Q: What does r2SCAN give for a (0 0 1)-oriented monoclinic Sn7RuW8O32 surface (#5) (remark: may be polar)?
A: The surface formation energy is 1.42 J m⁻².

Q: What does r2SCAN give for CuTa3O8 (P21/c)?
A: The minimum site-exchange energy of two unlike atoms is 1.59 eV.

Task: estimate the r2SCAN+rVV10 result for α-PdBi2.
Answer: E_surf for the lowest-energy termination of the most easily formed face 0.49 J m⁻² and work function ϕ of the energetically favoured termination of the easiest-to-form crystal face 4.18 eV

Task: estimate the r2SCAN result for triclinic BiO(CH4N2)(CH4PO3N2)(CH5PO3N2)2(OH)2 (#1) (gap: HSE06, wavelength: 589, thickness: 500).
Answer: calculated Kane energy at the minimum direct band gap 0.07 eV

Q: What does r2SCAN+rVV10 give for tetragonal Lu5Pd2Bi (#140)?
A: The ρ_calc is 11.26 g cm⁻³, the decomposition energy (negative if stable) is -7 meV/atom, the cohesive energy (E_coh) is 5.03 eV atom⁻¹ and the density of states at the Fermi level is 0.49 per eV per atom.

Q: What does PBEsol give for Sr5Sn3 (I4/mcm)?
A: The net spin moment is 0.00 μB per atom.

Q: What does r2SCAN give for a (1 0 0)-oriented orthorhombic Mn3FeGe2 surface (#38)?
A: The surface formation energy is 1.15 J m⁻².

Q: What does r2SCAN give for low-temperature orthorhombic La2NiO4?
A: The compression modulus is 141 GPa.

Q: What does a fit to the RPA's screening (on r2SCAN's bands) give for monoclinic cadmium metagermanate (#15)?
A: The range-separation parameter of the model dielectric function is 1.39 Å⁻¹.

Task: estimate the r2SCAN result for ErPdSb (F-43m) (remark: 4f moments left out).
Answer: net spin moment 0.00 μB per atom

Q: What does r2SCAN+rVV10 give for the (011) surface of HfZr2O (Pnna)?
A: The surface formation energy is 2.17 J m⁻².

Task: estimate the r2SCAN result for the (11-20) surface of MgPt6Al8 (R-3).
Answer: electron work function 4.11 eV

Q: What does r2SCAN+rVV10 give for hexagonal Hf5Al3 (#193) (remark: the magnetic order is undecided)?
A: The largest site-resolved magnetic moment is 0.11 Bohr magnetons, the saturation magnetic polarisation Js is 0.04 T, the Fermi-level spin polarization magnitude is 3 % and the min(E_non-FM) − EFM is 3 meV per magnetic atom.

Task: estimate the r2SCAN result for monoclinic Ca2Zn2P3 (#12).
Answer: enthalpy of formation -0.96 eV atom⁻¹

Task: estimate the the study of adsorption in HSE06+D4 (starting from r2SCAN's structures) result for a (0 0 1)-oriented tetragonal Ho2SnTe surface (#141).
Answer: hydrogen adsorption energy E_ads at the HSE06-D4 level 0.15 eV

Q: What does r2SCANh give for LaSc24In7S48 (R3)?
A: The V/N is 21.6 Å^3/atom.